Calculated properties

Within r2SCAN, the (1 1 0) surface of Ir8Ru (I4/mmm) (11.5 Å slab) is found to have a γ_surf of 3.10 J/m^2.